Computed values

PET-MAD-S 1.6 (machine-learned potential) run on Sc6Ge2N (space group #225) finished: compression modulus = 90 GPa
PBEsol run on MgTiPdIn (space group P4mm) finished: compression modulus = 83 GPa
PBEsol run on Co-Pd-Ni compound Co2PdNi (space group #187) finished: compression modulus = 223 GPa
PBEsol run on Ir3Ni (space group Pmmm) finished: compression modulus = 349 GPa
MACE-MPA-0 (machine-learned potential) run on In6AsSb5 (space group #38) (remark: doubtful: it relaxed to a cell whose proportions differ from the given one's by over 8%) finished: compression modulus = 35 GPa
PET-OMAD-S+D3(BJ) (machine-learned potential) run on SnHgAg2S3Te (space group #8) finished: compression modulus = 42 GPa
PET-MAD-S 1.6 (machine-learned potential) run on Sr2Ca3Zn2 (space group C2/m) finished: compression modulus = 18 GPa
MACE-MPA-0 (machine-learned potential) run on AuCuRb10O4Te2 (space group #139) finished: compression modulus = 20 GPa